Within r2SCAN, ScO(HCO2) [Pmm2] is found to have a cell volume per atom of 11.6 Å3/atom.